Computed values

Compound	System	Theory	Remark	Binding energy (positive if bound) relative to 2 free F atoms (charge +1 before and after) [eV]
V_N–2F complex near the interface of SiO2 on the polar GaN faces	1.3 Å from the SiO2/Ga-face GaN(0001) interface (interface 1), on the GaN side	r2SCAN meta-GGA	one site in one model; the defect moves or rebonds away from this site; not checked against measurements	9.43